With r²SCAN, we obtain for TiVN2 [R-3m] ((0001) in-plane biaxial strain of -1.5%) an ε⊥ (normal to the (0001) plane) of 1.213 %.
With r²SCAN, we obtain for B8 AlAs ((0001) in-plane biaxial strain of +2%) an ε⊥ (normal to the (0001) plane) of -0.987 %.
Calculations on BaMnOsO6 [P312] ((0001) in-plane biaxial strain of -1.5%) with r²SCAN yield an ε⊥ (normal to the (0001) plane) of 1.566 %.
Calculations on TiV3C3 [R3m] ((0001) in-plane biaxial strain of +1.5%) with r²SCAN yield an ε⊥ (normal to the (0001) plane) of -1.178 %.